Relaxed structures from a DFT study of the reaction SiHCl3* → SiHCl2* + Cl* on Si-terminated TaSi2(10-12) precovered with 7.9 CH3 per nm²

They can include metastable forms and reference structures, such as a clean host or a free molecule. Learned potentials proposed many of the starting structures, and made any amorphous part.

A slab (C12H36Si60Ta27), relaxed in rev-vdW-DF2 with the first 45 atoms held:
135
Lattice="14.3049 0 0 -4.6427 10.6756 0 0 0 27.5" pbc="T T F"
Si 10.787 1.638 6
Si 6.519 2.264 6.038
Si -0.298 5.197 6
Si 9.74 5.822 6.038
Si 2.923 8.755 6
Si -1.344 9.381 6.038
Si 13.721 0.529 6.488
Si 2.636 4.087 6.488
Si 5.857 7.646 6.488
Ta 8.317 0.564 6.88
Si 4.068 1.101 6.86
Ta 11.538 4.123 6.88
Si 7.289 4.66 6.86
Ta 0.454 7.681 6.88
Si 10.509 8.218 6.86
Ta 0.257 3.004 7.31
Ta 3.478 6.563 7.31
Ta 6.698 10.121 7.31
Ta 1.67 0.107 7.74
Ta 4.891 3.665 7.74
Ta 8.112 7.224 7.74
Si 9.069 3.049 7.759
Si -2.015 6.607 7.759
Si 1.205 10.166 7.759
Si 12.182 1.921 8.132
Si 1.098 5.48 8.132
Si 4.319 9.038 8.132
Si 6.761 2.045 8.581
Si 2.493 2.671 8.62
Si 9.981 5.604 8.581
Si 5.714 6.229 8.62
Si -1.103 9.162 8.581
Si 8.935 9.788 8.62
Si 9.695 0.936 9.069
Si -1.389 4.494 9.069
Si 1.831 8.053 9.069
Si 0.042 1.508 9.442
Si 3.263 5.067 9.442
Si 6.483 8.625 9.442
Ta 4.291 0.971 9.461
Ta 7.512 4.53 9.461
Ta 10.733 8.088 9.461
Ta 10.536 3.411 9.891
Ta -0.548 6.97 9.891
Ta 2.672 10.528 9.891
Ta 11.966 0.528 10.263
Si 5.044 3.425 10.306
Ta 0.855 4.07 10.268
Si 8.259 7.008 10.319
Si -2.784 10.574 10.322
Ta 4.088 7.664 10.398
Si 8.186 2.324 10.684
Si 11.387 5.858 10.694
Si 0.265 9.458 10.733
Si 12.778 3.08 11.129
Si 4.948 10.227 11.074
Si 1.723 6.697 11.197
Si 9.156 9.588 11.225
Si 2.698 2.463 11.259
Si 5.864 6.069 11.387
Si -2.196 8.503 11.741
Si 5.657 1.318 11.811
Si 8.869 4.939 11.9
Ta 0.273 1.403 11.956
Ta 3.458 4.952 11.97
Ta 6.765 8.593 11.95
Si 2.353 9.059 12.099
Si 10.36 1.932 12.212
Si -0.69 5.416 12.193
Ta 6.537 3.764 12.302
Ta 3.32 0.244 12.441
Ta 9.759 7.378 12.363
Ta 8.039 0.802 12.745
Si 12.246 0.444 12.819
Si 1.052 3.775 12.848
Ta 0.05 7.956 12.848
Ta 11.189 4.396 12.888
Si 4.434 8.363 13.133
Si 4.184 2.804 13.184
Si -3.696 9.898 13.204
Si 7.392 6.436 13.282
Si -2.261 6.726 13.477
Si 13.07 2.733 13.726
Si 8.777 3.166 13.718
Si 1.606 5.956 13.732
Si 5.586 10.426 13.891
H 6.702 1.314 14.428
Si 0.506 9.952 14.443
H 9.497 7.862 14.534
H 2.914 0.9 14.562
H 3.014 10.397 14.62
C 3.384 1.923 14.686
C 9.828 8.937 14.686
C 6.716 0.281 14.873
H 4.117 6.571 14.876
C 4.046 7.668 14.873
H -0.298 7.768 14.913
H 2.533 2.549 15.002
C -1.36 7.334 15.011
H 8.91 9.457 14.997
C 11.244 4.458 15.219
C 7.132 6.206 15.164
H 3.033 7.957 15.192
H 6.331 5.498 15.418
H -0.003 1.518 15.528
H 4.1 1.817 15.512
C -0.78 2.297 15.538
H -3.774 8.882 15.531
C 8.441 3.194 15.615
H 12.22 4.732 15.644
H 10.52 5.211 15.577
C 1.614 5.561 15.624
H 8.064 5.862 15.63
H 6.878 7.189 15.59
H -1.903 8.105 15.562
H 4.775 8.055 15.599
H 10.973 3.502 15.689
H -1.183 6.466 15.661
H 7.353 3.171 15.779
C 5.937 10.365 15.772
H 2.458 4.898 15.871
H 0.682 5.05 15.91
H 6.825 0.469 15.953
H 8.86 2.263 16.033
H 6.712 9.632 16.044
H 10.928 0.685 16.087
H 12.655 1.927 16.1
H -0.388 3.175 16.072
H 8.869 4.036 16.169
H 1.702 6.477 16.226
C -0.249 9.959 16.238
H -1.348 9.936 16.273
H 5.023 10.139 16.343
H 4.719 0.183 16.78
H 0.12 9.09 16.809
